Calculated properties

[r²SCAN+SOC] ScTi2As (space group Cmcm): calculated band gap = 0.0 eV
[PET-OMAD-S (machine-learned potential)] HfWAg (space group P4/nmm): elastic constant C44 = 92.25 GPa, Poisson's ratio (Hill average) = 0.323, longitudinal speed of sound in a polycrystal = 4.104 km/s, transverse speed of sound in a polycrystal = 2.101 km/s, elastic Debye temperature = 269.9 K
[r2SCAN] beta-Cr2N, P = 12 GPa: lattice constant a = 4.706 Å, lattice constant c = 4.335 Å, density = 7.071 g/cm³, mean distance to the nearest neighbour = 1.893 Å, shortest distance from N to its first shell of neighbours = 1.886 Å, longest distance from N to its first shell of neighbours = 1.916 Å [experiment: Cr2N (hexagonal, P-31m) at ambient pressure: density 6.51 g/cm³ (theoretical); Cr2N (ε, hexagonal, P-31m) at ambient pressure: a = 4.8, c = 4.47 Å]
[r2SCAN] SnPtNi6 (space group P4/mmm): net moment = 0.3 μB per atom
[PBEsol+DMFT] In2MnZnF6 (space group Fm-3m), -3% axial strain in the [110] direction: largest lasting moment of a d shell in the paramagnet = 4.903 μB, largest instantaneous moment of a d shell = 4.912 μB
[PBEsol] NbWMo4 (space group Cmmm) (remark: without LO-TO splitting): top optical phonon = 272 cm⁻¹
[r²SCAN+rVV10] LiFeI4 (space group P2/m): density = 4.916 g/cm³, mean distance to the nearest neighbour = 2.785 Å, lattice constant a = 7.080 Å, lattice constant b = 4.037 Å, lattice constant c = 7.104 Å, β of the conventional cell = 108.4 °
[SCAN] CuPtCo2O4 (space group P2/m): calculated band gap = 0.0 eV
[MACE-MPA-0+D3(BJ) (machine-learned potential)] CS2 (space group R-3c) (remark: doubtful: it relaxed to a cell whose proportions differ from the given one's by over 8%): volume = 26 Å³ per atom
[HSE06] Pb3CdSSe3 (space group Cm): volume = 27 Å³ per atom
[r²SCAN+D3(BJ)] TaS2 (space group R-3m), under +0.75% shear between [11-20] and [0001]: mean distance to the nearest neighbour = 2.465 Å, shortest distance from Ta to its first shell of neighbours = 2.465 Å, longest distance from Ta to its first shell of neighbours = 2.465 Å
[HSE06] ordered In0.8Ga0.2P0.6As0.4 (space group Imm2), +2% biaxial strain in (001), no Poisson relaxation: calculated band gap = 0.8 eV
[r2SCAN] Ga3Al3N5P (space group Pmm2), -0.5% uniaxial strain along [010]: longest distance from Ga to its first shell of neighbours = 1.988 Å, mean transverse strain = 0.147 %
[r2SCAN] La5Y3Sb8 (space group R-3m): volume = 33 Å³ per atom
[HSE06] K2LaYO4 (space group P2/m): calculated band gap = 5.1 eV
[r2SCAN] PbCdSn2TeSe3 (space group C2): energy of formation = -0.5 eV per atom
[sX-LDA] Cs4SrCaMg2Bi4 (space group Ama2): calculated band gap = 0.8 eV
[WC] FeNi6Zn (space group P4/mmm): net moment = 0.7 μB per atom
[HSE06] BaAl2Sn2O8 (space group P-3): calculated band gap = 4.5 eV
[PET-OMAD-S (machine-learned potential)] Pb5HgSe6 (space group C2/m): volume = 27 Å³ per atom
[r2SCAN] CoRh3Bi4P4 (space group P1), under biaxial strain of -2% in the (100) plane: longest distance from P to its first shell of neighbours = 2.351 Å, strain normal to the (100) plane = 1.086 %
[vdW-DF3-opt1] Ga3AlAsBi3 (space group Pmm2): volume = 29 Å³ per atom
[BEEF-vdW] Ba3Mn2S6 (space group I4/mmm), AFM, alternating (110) planes: density of states within about 0.4 eV of the Fermi level = 0.463 states/eV per atom, largest spin moment on one atom = 3.309 μB
[GW (G0W0 from PBEsol)] Hf2S3Se, sheet: calculated smallest direct gap = 2.270 eV
[LDA] Ti2CuAl (space group Pmmm) (remark: doubtful: it includes the strain energy of another functional's geometry): energy of formation = -0.2 eV per atom
[PET-OMat-S (machine-learned potential)] BaMgInGa2 (space group F222): energy of formation = -0.4 eV per atom
[r2SCAN] brannerite-type ZnV2O6 (space group C2/m): mean electron mass = 1.69 electron masses
[r2SCAN] Hf2Ni4ZnAl (space group P-3m1): energy of formation = -0.5 eV per atom
[PBEsol] In6P2AsSb3 (space group P3m1): bulk modulus = 50 GPa
[PBEsol] ordered Ga0.5Al0.5P0.5As0.5 (space group Pmm2), P = 3 GPa (remark: without LO-TO splitting): top optical phonon = 444 cm⁻¹
[PBEsol] Gd2HgPtAl8Ge4 (space group C2/m): net moment = 0.9 μB per atom
[WC] NiHf (space group P31m): density of states within about 0.4 eV of the Fermi level = 0.908 states/eV per atom